First-principles data

formula & space group & theory & result \\
\hline
zinc zirconium titanium nitride Zn$_{3}$ZrTi$_{2}$N$_{6}$ & P31m & PET-OMat-S+D3(BJ) (machine-learned potential) & highest phonon frequency at q = 0 for the cell used in the calculation 695.0 cm^-1; mixing enthalpy with respect to P3m1 ZnZrN$_{2}$ and P3m1 ZnTiN$_{2}$ 8.007 meV/atom \\
Zr2CSn MAX phase & P63/mmc & PBEsol & average volume per atom 17.6 Å³/atom \\